First-principles data

Calculations on the reaction RuCp2 → C10H9Ru* + H* (by C-H scission; RuCp2 = bis(cyclopentadienyl)ruthenium) at a full inhibitor layer of bis(dimethylamino)dimethylsilane (bound by SiMe2(NMe2)2 → SiC6H17N2* + ½ H2; 1.9 per nm²), less one molecule per cell, on Ru (0001), bare (1.57 nm² cell, gas at 10 Pa) with transition-state theory on r2SCAN+rVV10 (remark: not checked against measurements; assumes that the H is carried off; from a constrained structure, not a true saddle; the top may be a constrained point on the way into the layer; with estimated vibrations) yield a log10 of the net rate per site in s⁻¹ at 150 °C, for this reaction in the absence of competing ones of 4.2, a log10 of the net rate per site in s⁻¹ at 250 °C, for this reaction in the absence of competing ones of 4.2 and a log10 of the net rate per site in s⁻¹ at 350 °C, for this reaction in the absence of competing ones of 4.1.

With r2SCAN on r2SCAN+rVV10 geometries, we obtain for the La-on-Hf substitutional defect at a head-to-tail 90° domain wall parallel to (011) in polar o-phase (Pca21) HfO2 (a twin that exchanges b and c, by the operation (a,c,b), charge -1, defect at (0, 0, 0) of the non-polar parent's cell, one defect per 74 Å² of wall, wall moving with oxygen staying in its cation tetrahedron) (remark: not checked against measurements; the periodic cell distorts the wall's potential step; the wall slides freely from some places; uncorrected for its images' field, which can attract the wall) an overall energy barrier for the domain wall to pass the defect, easier direction of 0.292 eV and a ΔE_barrier for the DW to pass the defect, overall, harder direction of 0.451 eV.

Calculations on the etch step (*Ge)2(*GeCl)SiCl + HCl(g) → (*Ge)2SiCl2 + *GeHCl (HCl breaking the Si-Ge dimer bond; Ge in place of three of the site's Si neighbours) on (2×1)-reconstructed Si(100) carrying one Cl on every dimer atom (1.18 nm² cell) with r2SCAN+rVV10 yield a new silicon–chlorine bond length in the product of 2.06 Å and a new germanium–hydrogen bond length in the product of 1.57 Å.

With ωB97M-V//ωB97X-D3(BJ), we obtain for the gas-phase dissociative ionization e⁻ + SiMe2(NH2) → SiMe2 + NH2⁺ + 2 e⁻ (remark: not checked against measurements) a thermochemical onset at 0 K of 14.43 eV.